Calculated properties

Q: What does r2SCAN+DMFT at 600 K with a fixed double counting, paramagnetic give for Co2CuGe2 in Pmma (double counting: fixed, kelvin: 600)?
A: The paramagnet's gap by DMFT is 0.0 eV, the mass enhancement by DMFT is 1.37 and the paramagnet's largest lasting local moment along one axis by DMFT is 0.21 μB.